First-principles data

Formula	Space group	Case	Method	Remark	Result
SiC	F-43m	in shear on (110) along [001], other stresses relaxed	r2SCAN	-	relative volume change at 1.4% shear strain 0.0 %; relative volume change at 3.5% shear strain 0.1 %; relative volume change at 7% shear strain 0.2 %; relative volume change at 10.5% shear strain 0.5 %; relative volume change at 14% shear strain 1.0 %; relative volume change at 17.5% shear strain 1.7 %
copper(I) iodide (CuI)	F-43m	[111] tensile deformation with full transverse and shear relaxation	r2SCAN	-	volume change at 1% tensile strain 0.5 %; volume change at 2.5% tensile strain 1.1 %; volume change at 5% tensile strain 2.3 %; volume change at 7.5% tensile strain 3.5 %; volume change at 10% tensile strain 4.8 %; volume change at 12.5% tensile strain 6.4 %
W5Si3	I4/mcm	W5Si3-type structure, in tension along [110], other stresses relaxed	r2SCAN	-	volume change at 1% tensile strain 0.5 %; volume change at 2.5% tensile strain 1.1 %; volume change at 5% tensile strain 2.3 %; volume change at 7.5% tensile strain 3.4 %; volume change at 10% tensile strain 4.5 %
Ni3Sn4	C2/m	Ni3Sn4-type structure, axes b < c < a, β = 105°, in shear on (001) along [010], other stresses relaxed	r2SCAN	-	relative volume change at 1.4% shear strain 0.0 %; relative volume change at 3.5% shear strain 0.1 %; relative volume change at 7% shear strain 0.3 %; relative volume change at 10.5% shear strain 0.7 %; relative volume change at 14% shear strain 1.3 %; relative volume change at 16.3% shear strain 1.7 %
tungsten (W)	Im-3m	ordered Ca-for-W substitution (1 per 16 W sites), W15Ca cell in Pm-3m, no net charge, uniaxial-stress tension in [100], other stress components zero	r2SCAN	-	volume change at 1% tensile strain 0.4 %; volume change at 2.5% tensile strain 1.1 %; volume change at 5% tensile strain 2.2 %; volume change at 7.5% tensile strain 3.2 %; volume change at 10% tensile strain 4.1 %; volume change at 12.5% tensile strain 4.8 %
Mo3Al	Pm-3n	Cr3Si-type phase, under pure shear stress on (001) along [010]	r2SCAN	-	relative volume change at 1.4% shear strain 0.0 %; relative volume change at 3.5% shear strain 0.1 %; relative volume change at 7% shear strain 0.2 %; relative volume change at 10.5% shear strain 0.5 %; relative volume change at 14% shear strain 0.8 %; relative volume change at 17.5% shear strain 1.2 %
cobalt disilicide (CoSi2)	Fm-3m	CaF2-type lattice under a superposed triaxial tension of 2 GPa, sheared in the (001) plane in the [110] direction, other stresses relaxed, referenced to the hydrostatic state	r2SCAN	-	relative volume change at 1.4% shear strain 0.0 %; relative volume change at 3.5% shear strain 0.0 %; relative volume change at 7% shear strain 0.1 %; relative volume change at 10.5% shear strain 0.3 %
silver (Ag)	Fm-3m	[211] tensile deformation with full transverse and shear relaxation	r2SCAN	-	volume change at 1% tensile strain 0.2 %; volume change at 2.5% tensile strain 0.7 %; volume change at 5% tensile strain 1.5 %; volume change at 7.5% tensile strain 2.4 %
copper dialuminide (CuAl2)	I4/mcm	C16-type structure, tensile axis [001], uniaxial stress state	r2SCAN	-	volume change at 7.5% tensile strain 3.0 %
nickel monosilicide (NiSi)	Pnma	MnP-type, b < a < c, uniaxial strain perpendicular to (001), transverse lattice vectors fixed	r2SCAN	past the first instability in r2SCAN	volume change at 12% tensile strain 12.0 %; volume change at 15% tensile strain 15.0 %; volume change at 18% tensile strain 18.0 %; volume change at 18.8% tensile strain 18.7 %; volume change at 19.5% tensile strain 19.5 %
boron arsenide (BAs)	F-43m	under [111] uniaxial compressive stress	r2SCAN	-	ΔV/V0 at a compressive strain of 23.1% -14.0 %; ΔV/V0 at a compressive strain of 23.6% -14.0 %; ΔV/V0 at a compressive strain of 24% -13.9 %; ΔV/V0 at a compressive strain of 24.5% -13.7 %; ΔV/V0 at a compressive strain of 25% -13.5 %; ΔV/V0 at a compressive strain of 26% -12.1 %
IrAl3	P63/mmc	Na3As-type, uniaxial tension along [2-1-10], other stress components relaxed	r2SCAN	-	volume change at 1% tensile strain 0.3 %; volume change at 2.5% tensile strain 0.8 %